{"formula": "CuScCl4", "sg": "#82", "xc": "HSE06", "effective mass of electrons [mₑ]": 2.21}
{"formula": "W7Ge", "sg": "Pm-3", "case": "on the lattice of V7Ge", "xc": "r2SCAN", "⟨d_NN⟩ [Å]": 2.427, "first-shell ⟨d⟩ at the W site [Å]": 2.742}
{"formula": "YAgSn2S4", "sg": "#10", "case": "-2% strain applied along the [001] axis", "xc": "PBEsol", "volume per atom [Å3/atom]": 22.1}
{"formula": "Au6Bi3Te2Se", "sg": "#8", "xc": "r2SCAN", "mean density of states in a window of roughly ±0.4 eV centred on E_F [states/eV per atom]": 0.374, "polycrystalline shear modulus in the Voigt-Reuss-Hill approximation [GPa]": 16.99, "polycrystalline Young's modulus (Hill) [GPa]": 46.59, "Poisson's ratio (Voigt–Reuss–Hill average)": 0.371, "polycrystalline longitudinal sound velocity [km/s]": 2.622, "v_t (polycrystal) [km/s]": 1.186}
{"formula": "lanthanum yttrium oxide (LaYO3)", "sg": "#156", "case": "under biaxial strain of -2.25% in the (0001) plane", "xc": "r2SCAN", "volume per atom [Å3/atom]": 14.7}
{"formula": "MgLa2SnO6", "sg": "#148", "case": "+2.4% strain applied along the [0001] axis", "xc": "HSE06", "volume per atom [Å3/atom]": 13.0}
{"formula": "Sn4Se2STe", "sg": "#65", "xc": "PBEsol", "volume per atom [Å3/atom]": 26.7}
{"formula": "Ca3InO", "sg": "#221", "xc": "LDA", "ΔE_f [eV atom⁻¹]": -1.58}
{"formula": "thallium niobate (TlNbO3)", "sg": "#160", "xc": "PBEsol", "elastic modulus C44 [GPa]": 16.89}
{"formula": "CoSi2", "sg": "I4/mcm", "xc": "OFR2", "mean density of states in a window of roughly ±0.2 eV centred on E_F [states/eV per atom]": 0.340}
{"formula": "Ag4Au2TaNbSe7S", "sg": "#6", "xc": "PBEsol", "harmonic mean of the directional hole effective masses [mₑ]": 0.527, "polycrystalline shear modulus in the Voigt-Reuss-Hill approximation [GPa]": 14.19, "polycrystalline Young's modulus (Hill) [GPa]": 36.65, "highest phonon frequency at q = 0 for the cell used in the calculation [cm-1]": 372.8, "energy of mixing ΔE_mix (reference states: Ag4Au2TaNbS8 and Ag4Au2TaNbSe8, both in space group P-4m2) [meV atom⁻¹]": -2.149, "Poisson's ratio (Voigt–Reuss–Hill average)": 0.292}
{"formula": "SrMg2P2O8", "sg": "#148", "xc": "PBEsol", "softest optical mode frequency at q = 0 (negative if unstable) [cm-1]": 73.83, "mean electronic dielectric constant ε_∞": 2.929, "static refractive index n(0) averaged over directions": 1.711, "birefringence (n_e − n_o)": -0.002}
{"formula": "Ce3P4", "sg": "R-3m", "xc": "HSE06", "remark": "doubtful: the k-points may have missed a band edge, or a crossing of bands", "calculated energy gap [eV]": 0.41}
{"formula": "VPd", "sg": "#51", "xc": "MS-B86bl", "calculated energy gap [eV]": 0.00}
{"formula": "ZrVNiSi3", "sg": "Amm2", "xc": "PBEsol", "mean density of states in a window of roughly ±0.2 eV centred on E_F [states/eV per atom]": 0.757, "polycrystalline shear modulus in the Voigt-Reuss-Hill approximation [GPa]": 67.92, "polycrystalline Young's modulus (Hill) [GPa]": 177.4, "Poisson's ratio (Voigt–Reuss–Hill average)": 0.306, "polycrystalline longitudinal sound velocity [km/s]": 6.617, "v_t (polycrystal) [km/s]": 3.501}
{"formula": "MnZnS2", "sg": "#115", "xc": "B1WC", "maximum atom-resolved spin moment [Bohr magnetons]": 4.247}
{"formula": "Ta4AuC2As", "sg": "#187", "xc": "PET-OMat-S (machine-learned potential)", "volume per atom [Å3/atom]": 14.7}
{"formula": "CsLiZn2P2", "sg": "#164", "xc": "PBEsol", "ΔE_f [eV atom⁻¹]": -0.46}
{"formula": "Ru2Ir", "sg": "#187", "xc": "HSE06", "remark": "without LO-TO splitting", "highest phonon wavenumber at q = 0 (without LO–TO splitting) [cm-1]": 267}
{"formula": "BaB2HfO6", "sg": "#148", "xc": "HSE06", "calculated lowest direct bandgap [eV]": 6.700}
{"formula": "Cu2GaAl2", "sg": "#164", "xc": "r2SCAN", "density ρ [g/cm³]": 5.707, "⟨d_NN⟩ [Å]": 2.459, "lattice constant a [Å]": 4.092, "unit-cell parameter c [Å]": 5.031, "average distance from the Cu site to its 11 nearest neighbors [Å]": 2.617}
{"formula": "MoPdNi2Ge2", "sg": "#99", "xc": "HSE06", "softest optical mode frequency at q = 0 (negative if unstable) [cm-1]": 100.2}
{"formula": "CdAt3", "sg": "#5", "xc": "PBEsol", "softest optical mode frequency at q = 0 (negative if unstable) [cm-1]": 22.17, "mean electronic dielectric constant ε_∞": 7.111, "static refractive index n(0) averaged over directions": 2.667}
{"formula": "PbHg3S2Te2", "sg": "#160", "xc": "r2SCAN", "ΔE_f [eV atom⁻¹]": -0.19}